Crystal, System, Functional, Remark, Result
polar orthorhombic (Pca21) ZrO2 with Ba on 3.12% of the cation sites and compensating vacancies on 1.56% of the O sites, "(111) film at +2% biaxial strain, one quasi-random Zr31BaO63 cell", PBEsol, not checked against measurements, lattice constant a 5.321 Å; b-axis lattice parameter 5.094 Å; c-axis length 5.127 Å
wurtzite GaN co-doped with Zn (16.7% of cation sites) and Zr (16.7% of cation sites), "(0001) layer biaxially strained by 0%, one quasi-random Ga32Zn8Zr8N48 structure, one polar domain", r²SCAN+rVV10, not checked against measurements, "33 component of the piezoelectric stress tensor e 1.78 C m⁻²; 31 component of the piezoelectric stress tensor e -0.53 C m⁻²; 15 component of the piezoelectric stress tensor e -0.29 C m⁻²; e31,eff of a substrate-clamped thin film -1.30 C m⁻²"